crystal & case & functional & remark & result \\
\hline
amorphous Ga-Zn oxide (Ga:Zn = 2:1) & O atom (bonded to 2 Ga and 1 Zn at 1.84 to 2.05 Å), defect-free, quenched sample 3 & r2SCAN with semicore states & such values missed their lab check; a learned potential made the glass & electric quadrupole coupling constant C_Q of the O-17 nucleus 6.40 MHz \\
a-InGaO (In:Ga = 1:2) & O atom (bonded to 1 In and 2 Ga; 2.54 Å from the defect) at an O vacancy holding one H (charge +1; as H on metal; the missing O was bonded to 1 In and 2 Ga; nearest metals Ga at 1.8 Å, Ga at 1.9 Å, In at 2.1 Å, Ga at 3.0 Å and Ga at 3.3 Å) & LAK on r2SCAN geometries & such values missed their lab check; a learned potential made the glass & electric quadrupole coupling constant C_Q of the O-17 nucleus 4.38 MHz \\
a-InZnO (In:Zn = 1:3) & O atom (bonded to 1 In and 3 Zn; to 1 In and 4 Zn without the defect; 3.40 Å from the defect) at an O vacancy with one H 3.7 Å away (charge -1; as H on metal; the missing O was bonded to 4 Zn; the metals nearest to the vacant site are Zn at 1.3 Å, Zn at 1.7 Å, Zn at 1.7 Å, Zn at 2.8 Å and In at 3.3 Å) & LAK on r2SCAN geometries & such values missed their lab check; a learned potential made the glass; it may ionize in a larger cell; metals trap two of the electrons, and in HSE06 such forms are almost never as stable as charge +1; includes a lasting rearrangement of the glass & electric quadrupole coupling constant C_Q of the O-17 nucleus 4.95 MHz \\
amorphous In-Zn oxide (In:Zn = 1:2) & O atom (neighbours Zn at 1.95 Å (which has 4 O), Zn at 2.00 Å (4 O), In at 2.10 Å (5 O), Zn at 2.45 Å (3 O); 3.34 Å from the defect) at an O vacancy (charge 0; the missing O was bonded to 1 In and 2 Zn; nearest metals Zn at 1.6 Å, Zn at 1.6 Å, In at 1.9 Å, Zn at 3.3 Å and Zn at 3.4 Å) & LAK on r2SCAN geometries & such values missed their lab check; a learned potential made the glass & electric quadrupole coupling constant C_Q of the O-17 nucleus -1.09 MHz; η (EFG) 0.66 \\
a-InGaO (In:Ga = 1:1) & O atom (bonded to 2 In and 2 Ga; 3.66 Å from the defect) at an O vacancy holding one H (charge +1; as H on metal; the missing O was bonded to 2 In and 2 Ga; nearest metals Ga at 1.6 Å, In at 2.2 Å, In at 2.3 Å, Ga at 2.6 Å and Ga at 3.6 Å) & LAK on r2SCAN geometries & such values missed their lab check; a learned potential made the glass & electric quadrupole coupling constant C_Q of the O-17 nucleus -2.27 MHz \\
a-GaZnO (Ga:Zn = 5:1) & O atom (bonded to 3 Ga at 1.85 to 1.95 Å) (the lower in coupling of 2 such), pristine, quenched model 8 & LAK on r2SCAN geometries & such values missed their lab check; a learned potential made the glass & electric quadrupole coupling constant C_Q of the O-17 nucleus 4.92 MHz \\
amorphous In-Ga-Zn-O (In:Ga:Zn = 2:3:1) & O atom (bonded to 1 Ga and 3 Zn; 3.55 Å from the defect) at an O vacancy with one H 4.2 Å away (charge -1; as H on metal; the missing O was bonded to 2 In and 2 Ga; the metals nearest to the vacant site are In at 1.6 Å, Zn at 1.8 Å, Ga at 1.9 Å, Ga at 3.1 Å and Ga at 3.6 Å) & LAK on r2SCAN geometries & such values missed their lab check; a learned potential made the glass; it may ionize in a larger cell; metals trap two of the electrons, and in HSE06 such forms are almost never as stable as charge +1 & electric quadrupole coupling constant C_Q of the O-17 nucleus -1.63 MHz \\
amorphous In-Zn oxide (In:Zn = 1:1) & O atom (bonded to 2 In and 2 Zn at 1.94 to 2.31 Å), defect-free, quenched sample 6 & r2SCAN with semicore states & such values missed their lab check; a learned potential made the glass & electric quadrupole coupling constant C_Q of the O-17 nucleus 3.35 MHz \\